First-principles data

| Crystal | Symmetry | System | Functional | Remark | Result |
|---|---|---|---|---|---|
| VNi2Zn | Cmmm | - | PET-OMat-S (machine-learned potential) | - | C44 107.9 GPa; ν$_{H}$ 0.305; isotropic aggregate V$_{P}$ 5.763 km/s; aggregate shear-wave velocity V$_{S}$ 3.054 km/s; Debye temperature from elastic constants 444.4 K |
| tetragonal BaYIn$_{2}$ intermetallic | P4/mmm, tetragonal | - | rev-vdW-DF2 | - | electronic density of states near the Fermi level (within about 0.4 eV) 0.681 states/eV per atom |
| ZrPtS3Te | P3m1 | As substituting for S (site 3 of 3), 8.33% As | r2SCAN+rVV10 | - | a-axis lattice constant 3.721 Å; lattice constant c 11.48 Å; mean dopant-site bond length (CN = 3) 2.504 Å; relative change in volume per atom -0.159 % |
| tetragonal Y$_{2}$IrPd$_{3}$Ga$_{4}$ intermetallic | P$\bar{4}$m2, tetragonal | - | GGA-PBEsol | doubtful: it relaxed to a cell whose proportions differ from the given one's by over 8% | electronic density of states near the Fermi level (within about 0.4 eV) 0.542 states/eV per atom |
| trigonal Hf$_{3}$Sn$_{2}$S$_{2}$Se$_{8}$ | P$\bar{3}$m1, trigonal | gallium atom occupying a tin lattice site ($\mathrm{Ga_{Sn}}$), 1 in 6 | SevenNet-0+D3(BJ) (machine-learned potential) | - | substitution energy -0.04 eV |
| rhombohedral Ta$_{2}$WMoO$_{11}$ (tantalum tungsten molybdenum oxide) | R3m, rhombohedral | 2D slab, 1 layer | TPSS | - | theoretical energy band gap 3.00 eV |
| tetragonal Mn$_{2}$Fe$_{4}$Ga$_{2}$C (manganese iron gallium carbide) | P4/mmm, tetragonal | lead atom occupying a gallium lattice site ($\mathrm{Pb_{Ga}}$), 12.5% Pb | r2SCAN meta-GGA | - | electronic density of states near the Fermi level (within about 0.4 eV) 0.551 states/eV per atom; spin polarization P close to the Fermi level -33.23 %; net spin magnetisation per cell 67.03 Bohr magnetons; maximum site-projected spin moment 3.151 Bohr magnetons |
| monoclinic Sr$_{2}$CaSnTe$_{4}$ (strontium calcium tin telluride) | P2/m, monoclinic | - | GW (G0W0 from r2SCAN) | - | theoretical maximum gap around the Fermi energy 2.510 eV; theoretical occupied-unoccupied gap 2.510 eV |